First-principles data

Si–N bond cleavage by H3PO4 together with H3O⁺ in the silicon nitride cluster model Si(NH2)2(OH)-NH2 in aqueous solution, 3 more waters included explicitly, 1 mol dm⁻³ etchant with its components already associated, proceeds associatively by ωB97M-V/SMD//B3LYP-D4 (remark: this method missed its lab check; ωB97M-V's Si-N barriers are far below those from measured etch rates) → gas-phase ΔEel part of the activation Gibbs energy at 25 °C 58.4 kJ mol⁻¹, ΔΔG‡_solv (continuum model, 25 °C) 0.8 kJ mol⁻¹, ZPE contribution to ΔG‡ at 25 °C -13.4 kJ mol⁻¹, thermal enthalpy component of the free energy barrier at 25 °C 4.6 kJ mol⁻¹, −TΔS‡ at 25 °C -10.5 kJ mol⁻¹
the aqueous cleavage of the Si-N bond of SiCl(OH)2-NHSiH3 (a cluster model of nitride with leftover Cl) by OH⁻ with N(CH3)4⁺, 3 further explicit waters, etchant at 1 mol/L, its parts already together, associative path by ωB97M-V/SMD//B3LYP-D4 (remark: this method missed its lab check; ωB97M-V's Si-N barriers are far below those from measured etch rates) → gas-phase ΔEel part of the activation Gibbs energy at 25 °C 17.7 kJ mol⁻¹, ΔΔG‡_solv (continuum model, 25 °C) 58.6 kJ mol⁻¹, ZPE contribution to ΔG‡ at 25 °C -8.6 kJ mol⁻¹, thermal enthalpy component of the free energy barrier at 25 °C -4.5 kJ mol⁻¹, −TΔS‡ at 25 °C 8.8 kJ mol⁻¹
HF2⁻-induced splitting of ScCl2(H2O)-NHSc(OH)2(H2O) (ScN model cluster) at its Sc–N bond under aqueous conditions, 3 additional explicit water molecules, 1 M etchant, pathway in which the metal first binds the incoming group by ωB97M-V/SMD//B3LYP-D4 (remark: this method missed its lab check; rough, as its top isn't a saddle; the metal has fewer neighbors than in many solids, so may react far more easily than its film; the metal may hold too few waters; ωB97M-V's barriers on metals are below measured ones; forms with a further bridge, which can be much lower, were left out) → gas-phase ΔEel part of the activation Gibbs energy at 25 °C 72.9 kJ mol⁻¹, ΔΔG‡_solv (continuum model, 25 °C) -4.6 kJ mol⁻¹, ZPE contribution to ΔG‡ at 25 °C -7.3 kJ mol⁻¹, thermal enthalpy component of the free energy barrier at 25 °C -1.3 kJ mol⁻¹, −TΔS‡ at 25 °C 1.1 kJ mol⁻¹
Si–Si bond cleavage by water in the Si cluster model Si(SiH3)(OH)2-SiH3 in the aqueous phase, 2 additional explicit water molecules, pure water, direct pathway without an adduct by ωB97M-V/SMD//B3LYP-D4 (remark: this method missed its lab check; a lower path may exist) → gas-phase ΔEel part of the activation Gibbs energy at 25 °C 122.9 kJ mol⁻¹, ΔΔG‡_solv (continuum model, 25 °C) -67.6 kJ mol⁻¹, ZPE contribution to ΔG‡ at 25 °C -1.1 kJ mol⁻¹, thermal enthalpy component of the free energy barrier at 25 °C -1.8 kJ mol⁻¹, −TΔS‡ at 25 °C 43.7 kJ mol⁻¹
the aqueous cleavage of the Si-N bond of Si(NH2)2-NH in the ring Si(NH2)2NH(SiH2NH)3 (a cluster model of silicon nitride) by H3PO4, 3 further explicit waters, etchant at 1 mol/L, associative path by ωB97M-V/SMD//B3LYP-D4 (remark: this method missed its lab check; ωB97M-V's Si-N barriers are far below those from measured etch rates) → gas-phase ΔEel part of the activation Gibbs energy at 25 °C 159.4 kJ mol⁻¹, ΔΔG‡_solv (continuum model, 25 °C) -126.2 kJ mol⁻¹, ZPE contribution to ΔG‡ at 25 °C -0.7 kJ mol⁻¹, thermal enthalpy component of the free energy barrier at 25 °C 0.0 kJ mol⁻¹, −TΔS‡ at 25 °C -0.5 kJ mol⁻¹
wet-etch step in which aqueous H3PO4 breaks the In-N bond of [In(OH)3-NH2]⁻ (model cluster for InN at high pH), 3 additional explicit water molecules, 1 M etchant, pathway in which the metal first binds the incoming group by ωB97M-V/SMD//B3LYP-D4 (remark: this method missed its lab check; the metal has fewer neighbors than in many solids, so may react far more easily than its film; the metal may hold too few waters; ωB97M-V's barriers on metals are below measured ones) → gas-phase ΔEel part of the activation Gibbs energy at 25 °C -14.0 kJ mol⁻¹, ΔΔG‡_solv (continuum model, 25 °C) 66.8 kJ mol⁻¹, thermal enthalpy component of the free energy barrier at 25 °C -0.6 kJ mol⁻¹, −TΔS‡ at 25 °C 2.0 kJ mol⁻¹
neutral hydrolysis of the Si–O bond in the Sn silicate model cluster Si(OH)3-OSn(OH)3 in water, in neat water with 3 additional explicit waters, associative route by ωB97M-V/SMD//B3LYP-D4 (remark: this method missed its lab check; the metal has fewer neighbors than in many solids, so may react far more easily than its film; the metal may hold too few waters; forms with a further bridge, which can be much lower, were left out) → gas-phase ΔEel part of the activation Gibbs energy at 25 °C 87.4 kJ mol⁻¹, ΔΔG‡_solv (continuum model, 25 °C) -30.6 kJ mol⁻¹, ZPE contribution to ΔG‡ at 25 °C -3.8 kJ mol⁻¹, thermal enthalpy component of the free energy barrier at 25 °C -4.9 kJ mol⁻¹, −TΔS‡ at 25 °C 10.4 kJ mol⁻¹
oxidation of the Si–H bond in the SiGe cluster model Si(GeH3)3–H by H2SO5 in aqueous solution, one-step oxidation by 1 molar preassociated etchant with 3 added explicit waters by ωB97M-V/SMD//B3LYP-D4 (remark: this method missed its lab check; B3LYP-D4 and ωB97M-V disagree, so the saddle may be misplaced; probably too high, as this functional overestimates saddles with a long O-O bond) → gas-phase ΔEel part of the activation Gibbs energy at 25 °C 87.5 kJ mol⁻¹, ΔΔG‡_solv (continuum model, 25 °C) 0.0 kJ mol⁻¹, ZPE contribution to ΔG‡ at 25 °C -6.2 kJ mol⁻¹, thermal enthalpy component of the free energy barrier at 25 °C 1.6 kJ mol⁻¹, −TΔS‡ at 25 °C 52.9 kJ mol⁻¹
Si–O bond scission in Si(CH3)(OH)2-OSiH3, a molecular model of low-k organosilicate glass, via acidic hydrolysis with H3O⁺ in water, 2 additional explicit H₂O, etchant at 1 mol L⁻¹, associative reaction path by ωB97M-V/SMD//B3LYP-D4 (remark: this method missed its lab check; probably too high, as the hydronium must stay beside the bond) → gas-phase ΔEel part of the activation Gibbs energy at 25 °C -37.9 kJ mol⁻¹, ΔΔG‡_solv (continuum model, 25 °C) 66.0 kJ mol⁻¹, ZPE contribution to ΔG‡ at 25 °C 6.3 kJ mol⁻¹, thermal enthalpy component of the free energy barrier at 25 °C -2.4 kJ mol⁻¹, −TΔS‡ at 25 °C 54.8 kJ mol⁻¹
HF-mediated In–P bond scission in the InP model cluster In(OH)2(H2O)-PH2 in water, 2 additional explicit water molecules, 1 M etchant, pathway in which the metal first binds the incoming group by ωB97M-V/SMD//B3LYP-D4 (remark: this method missed its lab check; the metal has fewer neighbors than in many solids, so may react far more easily than its film; the metal may hold too few waters; ωB97M-V's barriers on metals are below measured ones) → gas-phase ΔEel part of the activation Gibbs energy at 25 °C 149.2 kJ mol⁻¹, ΔΔG‡_solv (continuum model, 25 °C) -42.3 kJ mol⁻¹, ZPE contribution to ΔG‡ at 25 °C -13.8 kJ mol⁻¹, thermal enthalpy component of the free energy barrier at 25 °C -1.6 kJ mol⁻¹, −TΔS‡ at 25 °C 4.2 kJ mol⁻¹
hydrolytic Si–N scission by the acid H3O⁺(aq) in a SiF3-NHSiH3 cluster representing silicon nitride, 1 extra explicit H2O, 1 M etchant, associative mechanism by ωB97M-V/SMD//B3LYP-D4 (remark: this method missed its lab check; with so few waters the barrier may be far off; ωB97M-V's Si-N barriers are far below those from measured etch rates) → gas-phase ΔEel part of the activation Gibbs energy at 25 °C -92.0 kJ mol⁻¹, ΔΔG‡_solv (continuum model, 25 °C) 100.3 kJ mol⁻¹, ZPE contribution to ΔG‡ at 25 °C 8.1 kJ mol⁻¹, thermal enthalpy component of the free energy barrier at 25 °C 3.9 kJ mol⁻¹, −TΔS‡ at 25 °C 34.4 kJ mol⁻¹
the aqueous cleavage of the Si-Si bond of Si(OH)2-Si on an edge of a ten-atom cage cut from silicon and capped with H, as on a (100) face (a cluster model of silicon) by water (helped by NH3), 3 further explicit waters, etchant at 1 mol/L, associative path by ωB97M-V/SMD//B3LYP-D4 (remark: this method missed its lab check) → gas-phase ΔEel part of the activation Gibbs energy at 25 °C -28.3 kJ mol⁻¹, ΔΔG‡_solv (continuum model, 25 °C) 7.8 kJ mol⁻¹, ZPE contribution to ΔG‡ at 25 °C 5.6 kJ mol⁻¹, thermal enthalpy component of the free energy barrier at 25 °C -3.5 kJ mol⁻¹, −TΔS‡ at 25 °C 65.1 kJ mol⁻¹